First-principles data

| compound | symmetry | theory | remark | result |
|---|---|---|---|---|
| Ir(001) on Sr-ended SrZrO3(101) (orthorhombic perovskite structure) | - | r²SCAN+rVV10 with HSE06 band edges | - | electron barrier 1.96 eV |
| orthorhombic WTa3CN3 | Pmm2, No. 25 | r²SCAN | - | volume 10.7 Å³ per atom |
| P63/mmc MoS2(0001) on R-3m B6O(0001) | - | r²SCAN+rVV10 | - | work of separation 0.637 J/m²; shortest distance across 2.10 Å; interface dipole 0.308 eV |
| GaN with an a-Al0.5Sr0.5O0.76N0.33 overlayer | - | r²SCAN | a learned potential made the glass | insulator density 3.75 g/cm³; insulator's optical permittivity 3.38 |
| cubic NaCl(100) on top of orthorhombic MgB7(010) | - | r²SCAN+rVV10 with HSE06 band edges | - | valence offset (film less substrate) -3.73 eV; conduction offset (film less substrate) 0.799 eV |
| cubic LiBr(110) on top of orthorhombic Rb2PtS2(013) | - | r²SCAN+rVV10 with HSE06 band edges | - | valence offset (film less substrate) -2.40 eV; conduction offset (film less substrate) 1.32 eV |
| I4/mmm La2O2Te(101) on I-42d CaGeN2(110) | - | r²SCAN+rVV10 | - | work of separation 1.05 J/m²; shortest distance across 2.23 Å; interface dipole -0.882 eV |
| film of trigonal Ta2C(10-10) on cubic CaO(100) | - | r²SCAN+rVV10 | - | shortest distance across 2.14 Å; interface dipole 3.22 eV |
| monoclinic InTaO4(010) on top of chalcopyrite CuBS2(101) | - | r²SCAN+rVV10 with HSE06 band edges | - | valence offset (film less substrate) -2.74 eV; conduction offset (film less substrate) -0.118 eV |
| F-43m ZnS(110) on I-42d MgSiAs2(100) | - | r²SCAN+rVV10 with HSE06 band edges | - | valence offset (film less substrate) -1.12 eV; conduction offset (film less substrate) 0.529 eV |
| In0.875Ga0.125As/In0.25Al0.75As0.625Sb0.375 interface grown on In0.625Al0.375As(001) | - | HSE06 + SOC | - | electron barrier from the first layer into the second 1.12 eV; hole barrier from the first layer into the second 0.0111 eV; calculated first layer's gap 0.362 eV; calculated second layer's gap 1.49 eV |
| ZrW2AlC2 | P63/mmc | r²SCAN | - | formation energy -0.36 eV per atom |